When one gallium atom incorporated on the nickel sublattice of NiSi at 0.5 Å below the Ni/Si-terminated (111) face (axes b < a < c) is calculated with BEEF-vdW on rescaled rev-vdW-DF2 geometries (remark: the same calculation in rev-vdW-DF2 missed its lab check on pure metals; a host atom moved far off its site), the substitution energy (Ga taken from gaseous GaH3 minus 3/2 H2, Ni returned to ferromagnetic solid Ni) is -0.89 eV and the segregation energy (from the like site 4.0 Å deep, negative if this site is favored) is -1.83 eV. When Si (Fd-3m) with As on 1.85% of the Si sites (9.2×10²⁰ cm⁻³) (periodic array of neutral dopants, at the undoped r2SCAN lattice, no spin-orbit coupling) is calculated with HSE06 on r2SCAN geometries (remark: not checked against measurements), the Fermi level above the conduction band edge (undoped host with as many electrons in rigid bands) is 0.267 eV and the density of states at the Fermi level (undoped host with as many electrons in rigid bands) is 6.2e+21 per eV per cm³. When Si at the Σ3(111)[1-10] coherent twin boundary in fcc Cu (substituting for Cu, 1.51 solute atoms per nm²) is calculated with LAK + Landauer transport (remark: the same calculation in r2SCAN missed its lab check on pure metals' clean boundaries; the solute hardly binds there; the solute's site lies off the boundary plane; may not be converged), the specific resistance added to the clean boundary's is 0.0618 fΩ m², the specific resistance is 0.0875 fΩ m², the mean electron reflection probability is 8.89 % and the Landauer conductance per area is 1.016 ×10¹⁵ S/m². When gaseous Ni(PF3)⁺ (doublet, cation of: (trifluorophosphine)nickel) is calculated with ωB97X-D3(BJ), the Ni-P distance is 2.230 Å. When zirconium(IV) oxide (No. 137) (tetragonal structure, in shear on (011) along [100], other stresses relaxed) is calculated with r²SCAN, the shortest Zr-O distance (among the unstrained crystal's neighbours, at the highest stress) is 2.06 Å and the longest Zr-O distance (among the unstrained crystal's neighbours, at the highest stress) is 2.55 Å. We ran PBE0-D3(BJ)/SMD//B3LYP-D4 on the wet-etch step in which H3PO4 in water breaks the Y-O bond of the Y2O3 cluster model Y(OH)F(H2O)-OY(OH)2(H2O) (3 further explicit waters, etchant at 1 mol/L, a path on which the metal first binds the new group) (remark: this method missed its lab check; the change with temperature is unreliable; the vibrations don't confirm a saddle; the metal has fewer neighbors than in many solids, so may react far more easily than its film; the metal may hold too few waters; ωB97M-V's barriers on metals are below measured ones; forms with a further bridge, which can be much lower, were left out) and found that its log10 of the Eyring rate per bond in s⁻¹ (80 °C, 1 mol/L of etchant) is 8.3 and its log10 of the Eyring rate per bond in s⁻¹ (160 °C, 1 mol/L of etchant) is 9.3. We ran rev-vdW-DF2 on the reaction Ru(cymene)* + O* → Ru(cyclo[C(C(CH3)2)CHCHC(CH3)CHCH])* + OH* on Ru(10-11) (cymene: p-cymene) (remark: this method missed its lab check; the barrier may be too low, as DFT didn't follow the whole path) and found that its activation barrier from the separately adsorbed reactants is 1.47 eV. When the gas-phase dissociative electron attachment e⁻ + Si(vinyl)F2 → SiF2⁻ + C2H3 is calculated with r2SCAN-D4//ωB97X-D3(BJ) (remark: not checked against measurements), the thermochemical threshold energy at 0 K is 1.74 eV. When the etch step (*Si)SiF3 → *SiF + SiF2(g) (SiF2 leaving) on Si(111), with one H on each top Si atom (1.15 nm² cell) is calculated with HSE06-D3(BJ)//r2SCAN+rVV10 (remark: not checked against measurements), the reaction energy (to the adsorbed products, before desorption) is 2.06 eV. When an O atom (bonded to 2 In and 1 Ga; 3.97 Å from the defect) at an O vacancy (charge 0; the missing O was bonded to 3 In; nearest metals In at 1.7 Å, In at 2.0 Å, In at 2.1 Å, In at 3.7 Å and In at 3.7 Å) in amorphous In-Ga oxide (In:Ga = 3:1) is calculated with r²SCAN (remark: not checked against measurements; a learned potential made the glass; the structure isn't a minimum in HSE06; it may ionize in a larger cell; with the core hole its sign may differ), the initial-state O 1s binding-energy shift (relative to its element's mean in the defect-free film) is -0.79 eV and the initial-state O 1s binding-energy shift (relative to the same atom without the defect) is -0.11 eV. We ran HISS on missing O atom near the interface of amorphous HfO2 with amorphous InGaZnO4 (2.4 Å into the amorphous InGaZnO4 from interface 1, at a site bonded to 1 Ga + 2 In + 1 Zn, Fermi level at the VBM of amorphous InGaZnO4, against O2 molecules) (remark: one site in one model; includes a wider rearrangement of the stack; not checked against measurements) and found that its formation energy (charge +1) is 0.57 eV and its formation energy (charge 0) is 3.51 eV. When wurtzite GaN with 16.7% B on the cation sublattice ((0001) film at -3% biaxial strain, one quasi-random Ga40B8N48 cell, uniform polarization reversal through the layered hexagonal structure) is calculated with r²SCAN, the spontaneous polarization (half the charge switched along c) is 152.5 μC/cm².